Simulation summary

According to PBEsol ΔSCF on r2SCAN+rVV10 geometries, a C atom (in C10H14InO4; bonded to H and 2 C; one of 2 alike) of the adsorbed product of the step O-H* + In(acac)3 → O-In(acac)2* + Hacac on amorphous InGaZnO4 with 6.9 OH per nm² (coverage 0.86 per nm²) (remark: not checked against measurements; one small patch, and a learned potential made the glass; the surface is metastable, as it has a lower form; the product may have lower forms) has a core-level C 1s binding-energy shift (relative to C bonded to H and 2 C in gaseous In(acac)3) of -0.65 eV.
According to r2SCAN+rVV10 on rescaled rev-vdW-DF2 geometries, Mg_Rh in RhAl(110) (Al/Rh-terminated, site depth 4.3 Å) (remark: the same calculation in rev-vdW-DF2 missed its lab check on pure metals) has a Mg_Rh defect formation energy with chemical potentials from solid Mg and solid Rh of 2.90 eV.
According to rev-vdW-DF2, Mo(C6H6)(CO)3 adsorbed on Mo(110) (remark: this method missed its lab check) has an energy of adsorption (negative = exothermic) of -5.33 eV and a ΔE_f [Mo(s), CH4(g), H2O(g), H2(g) reference] of 6.96 eV.
According to scalar-relativistic CCSD(T), an isolated pair of neutral S and Ru atoms (lowest electronic state found, classical scattering by the repulsive part of the potential, by centre-of-mass energy) (remark: not checked against measurements; less sure, as one determinant describes the pair poorly) has a transport cross section at 300 eV of 2.33 Å², a transport cross section at 1000 eV of 1.20 Å² and a transport cross section at 3000 eV of 0.582 Å².
According to rev-vdW-DF2, atomic B adsorbed on Rh(111) precovered with 23.8 B per nm² (1.01 nm² cell) (remark: the surface itself rearranges; the layer has a lower arrangement that the search missed) has a total net Bader charge summed over the adsorbate atoms of 0.17 e, an adsorbate-induced work function change of 0.07 eV and a highest adsorbate normal-mode frequency (harmonic approximation) of 652 cm^-1.
According to CCSD(T)//ωB97X-D3(BJ), the gas-phase dissociation nPrOH → CH3CH2CH2O + H (parent molecule: 1-propanol) (remark: not checked against measurements) has a ΔE_diss(0 K) of 4.44 eV.
At the DFT-HSE06 level, interstitial hydrogen near the interfaces of a HfO2/SiO2 bilayer dielectric on Si(110) (2.3 Å into the amorphous HfO2 from interface 3, the second interface of SiO2 with HfO2, bonded to 1 O at charge +1, bonded to 3 Hf at charge -1) (remark: one site in one model; this method missed its lab check) shows an isotropic H-1 hyperfine coupling constant of the atom with the largest spin density, charge state 0 of 1306.1 MHz.
According to transition-state theory on rev-vdW-DF2//r2SCAN+rVV10, the reaction Hf(OiPr)4 → Hf(OiPr)3* + OiPr* (Hf(OiPr)4 = tetraisopropoxohafnium) at a full inhibitor layer of acetylacetone (enol) (bound by Hacac → C5H7O2* + ½ H2; 2.7 per nm²), less one molecule per cell, on bare (111) face of copper (1.48 nm² supercell, gas pressure 10 Pa) (remark: not checked against measurements; a product has no bond to the surface, and might desorb; from a constrained structure, not a true saddle; the inhibitors move aside, over an unknown barrier; with estimated vibrations) has a log10 of the back-reaction rate constant in s⁻¹ at 250 °C of -3.8.